r²SCAN run on InGaZnO4 (amorphous, quench rate = 3 K/ps), O atom (bonded to 2 Ga and 1 Zn; to 3 Ga and 1 Zn without the defect; 3.09 Å from the defect) at an O vacancy holding two H (charge +2; as one H on metal and a hydroxyl; the missing O was bonded to 2 In and 1 Ga; nearest metals Ga at 1.9 Å, In at 2.0 Å, In at 2.3 Å, Ga at 3.3 Å and Zn at 3.6 Å) (remark: not checked against measurements; a learned potential made the glass; without the cell's charged background, about 0.2 eV higher per unit of positive charge; with the core hole its sign may differ) finished: O 1s BE shift (initial state only) vs. mean O BE of the defect-free film = 0.49 eV, initial-state chemical shift of the O 1s XPS binding energy from the same atom's defect-free value = -0.07 eV